DFT results

## indium gallium oxide (amorphous, 3 In per 1 Ga), In atom (bonded to 5 O; to 6 O without the defect; 2.51 Å from the defect) at interstitial H (charge +1; as a hydroxyl; nearest metals Ga at 2.4 Å, In at 2.5 Å, Ga at 2.5 Å, In at 2.6 Å and In at 3.3 Å)
DFT (r2SCAN) results
remark: such values missed their lab check, which had only other elements; a learned potential made the glass
¹¹⁵In nuclear quadrupole coupling constant (C_Q): 168 MHz
asymmetry parameter η of the electric field gradient tensor: 0.71

## the gas-phase reaction RuO4 + Si(OSiH3)3 → RuO3 + Si(O)(OSiH3)3, second reactant: a molecular model of an E′ centre, which is a threefold Si with an unpaired electron; surface modeled: silica
ωB97X-D3(BJ) results
remark: the pair has a much lower bound form, so the molecule may stay on the site instead
ΔrS(298 K, 1 bar): 27.3 J/(mol K)
reaction zero-point energy change ΔE_ZPE: -3.4 kJ/mol

## Li atom inserted into amorphous AlN, total cell charge +1, mean over cells of the lowest-energy site
DFT (r2SCAN) results
remark: a learned potential made the glass
QTAIM charge of Li: 0.87 e
total spin moment of the cell: 0 μB

## CuAu-ordered GaAlAs2, Ba-on-Ga substitution (Ba_Ga), ordered alloy
G₀W₀@r²SCAN + r²SCAN relaxation energies results
remark: not converged with the cell's size; not checked against measurements
trap level Et − Ev (0/1-): 0.79 eV

## otherwise H-covered Si(001) with a (2×1) reconstruction, reaction H2O(g) → OH* + H* (dissociative adsorption) at the two atoms of one dimer (bare Ge and bare Ge), 2.36 nm² supercell
r²SCAN+rVV10 results
remark: this method missed its lab check on barriers
transition-state energy relative to the adsorbed state: 0.66 eV
saddle-point energy relative to the separated reactants: 0.03 eV
reverse reaction barrier: 1.55 eV

## TiCl4/NiO(100), clean surface, molecular adsorption, coverage 0.73 nm⁻²
RPBE-D3//r²SCAN+rVV10 results
remark: not checked against measurements; no Hubbard U
adsorption energy (negative if bound): -2.31 eV

## Si–O bond cleavage in the silicon oxynitride cluster model Si(NH2)3-OSiH3 by F⁻ in aqueous solution, 3 additional explicit water molecules, 1 M etchant, associative mechanism
ωB97M-V/SMD//B3LYP-D4 results
remark: this method missed its lab check; the change with temperature is unreliable
ΔG‡(80 °C, largest rise from reactants or any earlier minimum): 80.1 kJ/mol
log10 of the Eyring rate constant per bond (s⁻¹) at 80 °C and 1 M etchant: 1.0

## dissociative electron capture by gaseous RuHF to give RuF⁻ and atomic hydrogen
r²SCAN-D4//ωB97X-D3(BJ) results
remark: not checked against measurements; a ground state's spin is unsure
Eth (thermochemical, 0 K): 1.41 eV

## copper (Cu) (space group Fm-3m), substitutional Si-F pair (both on Cu sites), supercell of 108 sites, pair distance 1.80 Å, ideal sites 2.53 Å apart, 4 shared host neighbours
DFT (r2SCAN) results
remark: this method missed its lab check on indium's pairs in Cu and Ag
pair binding energy (positive when binding is favorable): -0.105 eV

## amorphous In-Ga-Zn-O (In:Ga:Zn = 3:1:2), O atom (neighbours Ga at 1.86 Å (which has 4 O), Ga at 1.96 Å (4 O), In at 2.27 Å (5 O), In at 2.57 Å (6 O); 2.08 Å from the defect) at an O vacancy (charge 0; the missing O was bonded to 1 In, 2 Ga and 1 Zn; nearest metals In at 1.7 Å, Ga at 2.0 Å, Zn at 2.1 Å, Ga at 2.2 Å and In at 3.7 Å), broadened by 1 eV, energy scale aligned to the experimental peak of ZnO
r²SCAN with a full core hole results
remark: not checked against measurements; a learned potential made the glass; it may ionize in a larger cell
cross section at the 1st of 3 maxima in the O K-edge NEXAFS spectrum: 1.13 Mb
σ_peak (O K-edge, 2nd of 3 peaks): 0.81 Mb
σ_abs at the 3rd of 3 O K-edge peaks: 0.58 Mb

## gas-phase dissociative electron attachment e⁻ + MeSO3H → CH2SO2OH + H⁻, parent molecule: methanesulfonic acid
B2GP-PLYP-D3(BJ)//ωB97X-D3(BJ) results
remark: not checked against measurements
Eth (thermochemical, 0 K): 3.87 eV

## bare cubic TaN(100), distorted, Cl atom (bonded to Ta of the surface; Cl-surface Ta 2.41 Å) of reacted Cl2 (split into 2 × Cl (on Ta)), coverage 0.65 per nm²
PBEsol ΔSCF on r²SCAN+rVV10 geometries results
remark: not checked against measurements; the thin slab distorts; the surface is metastable, as it has a lower form; the slab is probably too thin, so it may be 0.4 eV off; other products may be lower
change in Cl 2p3/2 binding energy from that of Cl bonded to Cl in Cl2 vapour, after adding the surface's pre-adsorption work function: -5.95 eV

## Si(111), with one H on each top Si atom, ordered monolayer of the alkene C6H12 (Si-H* + R-CH=CH2 → Si-CH2CH2R*, R = butyl), 5.21 molecules per nm², 2 per cell
rev-vdW-DF2 results
remark: this kind of calculation missed its lab check; such tilts were far too large
mean tilt angle θ of the tails relative to the surface normal: 11 degrees

## adsorbate-free Ru (0001) facet, C atom (bonded to 3 H and Pt) of intact adsorbed Pt(MeCp)Me3, adsorbed at a surface density of 0.99 × 10¹⁴ per cm²
r²SCAN ΔSCF on r²SCAN+rVV10 geometries results
remark: its lab check passed, but had no case like this; partly dissociated, with a bond stretched by over 18%; at best metastable, as a reacted form is lower; a charge-transfer final state, so the main line may lie higher
EB(C 1s) (EF = 0, calibrated to one experimental line): 283.77 eV

## S substituting for Si at the coincidence interface of tetragonal MoSi2(110) with Ti(0001), replacing silicon 0.5 Å away from the interface, one solute atom every 0.71 nm², titanium strained 2.8% and 2.5% to fit a 4:9 ratio of surface cells at 0.1° rotation
DFT (r2SCAN) results
remark: not checked against measurements; an idealized interface, with no sites tried inside the Ti; a lower structure may exist; a lower, rearranged form isn't counted
solute segregation energy, referenced to a substitutional site in bulk MoSi2 (negative values favour segregation): -1.61 eV

## gas-phase reaction MoOCl4 + SiF(OSiH3)3 → Mo(OSi(OSiH3)3)Cl4F, second reactant: a molecular model of a fluoride; surface modeled: silica
ωB97M-V//ωB97X-D3(BJ) results
remark: not checked against measurements
singlet TS enthalpy relative to isolated reactants (T = 298 K): 123.8 kJ/mol